Simulation summary

Task: estimate the DFT-r2SCAN result for cubic ordered IrIn<sub>1.25</sub>Ga<sub>0.75</sub> (P-43m, #215).
Answer: formation energy per atom -0.3 eV per atom

Q: What does PET-OMat-S (machine-learned potential) give for orthorhombic PdSn (+2% (100) biaxial strain)?
A: The E(ε) − E(0) is 2.181 meV/atom and the average in-plane stress (tensile positive) is 0.750 GPa.

Task: estimate the DFT-PBEsol result for hexagonal ordered Cd<sub>0.5</sub>Zn<sub>0.5</sub>Se (P6<sub>3</sub>mc, #186) (remark: without LO-TO splitting).
Answer: maximum zone-center phonon frequency (no LO-TO splitting) 232 cm^-1

Q: What does DFT-PBE give for rhombohedral NiAl<sub>3</sub> (R-3m, #166)?
A: The near-Fermi-level density of states (DOS, window half-width ≈ 0.2 eV) is 0.308 states/eV per atom and the Fermi-surface average of v<sub>F</sub> is 6.918 10⁵ m/s.

Task: estimate the DFT-PBEsol result for a nanosheet of TiMo<sub>3</sub>S<sub>6</sub>Se<sub>2</sub>.
Answer: calculated band gap E<sub>g</sub> 0.0 eV

Q: What does PET-OMAD-S (machine-learned potential) give for W3MoO12 (Pmm2) (+2.4% uniaxial strain along [010])?
A: The average volume per atom is 14 A^3/atom.

Task: estimate the PET-MAD-S 1.6 (machine-learned potential) result for Ag2S (Pn-3m).
Answer: single-crystal elastic constant C11 44.08 GPa, single-crystal elastic constant C12 48.02 GPa and single-crystal elastic constant C44 -2.68 GPa

Task: estimate the DFT-PBEsol result for trigonal CoMnTe<sub>2</sub> (P-3m1, #164).
Answer: mass density 8.338 g/cm3, mean nearest-neighbor separation 2.621 Å, lattice parameter c 5.556 Å and Co-site bond length averaged over the 8 nearest neighbours 2.638 Å